Computed values

PBEsol ΔSCF on r2SCAN geometries gives a Pt atom (bonded to 9 Pt at 2.69 to 2.84 Å; 2.7 Å from the defect's centre; in the electrode's outer plane) at F on O's site (2.4 Å into the monoclinic HfO2(010) from the electrode's outer plane) in a stack of Pt(111)/monoclinic HfO2(010)/Pt(111) stack (remark: atoms' shifts narrowly missed their lab check; one small model of the interface) a core-level Pt 4f binding-energy shift (relative to the mean line inside the electrode without the defect) of -0.17 eV, an initial-state part of the Pt 4f shift (relative to the mean line inside the electrode without the defect) of -0.25 eV and a final-state (screening) part of the Pt 4f shift (relative to the mean line inside the electrode without the defect) of 0.08 eV.